Computed values

Crystal, Space group, Theory, Remark, Reciprocal of the direction-averaged inverse hole effective mass [mₑ]
RbAgC2, P42/mmc, GGA-PBEsol, doubtful: two programs disagree under PBEsol, 2.402